Calculated properties

the gas-phase dissociative ionization e⁻ + SiHFClBr → SiHFBr + Cl⁺ + 2 e⁻ by B2GP-PLYP-D3(BJ)//ωB97X-D3(BJ) (remark: not checked against measurements) -> thermochemical threshold Eth(0 K) 17.63 eV
dissociative electron capture by gaseous BCl2(NH2) to form the BCl2⁻ anion and neutral NH2 by CCSD(T)//ωB97X-D3(BJ) (remark: not checked against measurements) -> thermochemical threshold Eth(0 K) 4.32 eV
gas-phase dissociative electron attachment e⁻ + Ti(iPr)(OMe)3 → Ti(OMe)3 + iPr⁻ by ωB97M-V//ωB97X-D3(BJ) (remark: not checked against measurements) -> thermochemical threshold Eth(0 K) 2.30 eV
the gas-phase dissociative ionization e⁻ + RhF2Cl → RhFCl⁺ + F + 2 e⁻ by CCSD(T)//ωB97X-D3(BJ) (remark: not checked against measurements; a ground state's spin is unsure) -> thermochemical threshold Eth(0 K) 13.45 eV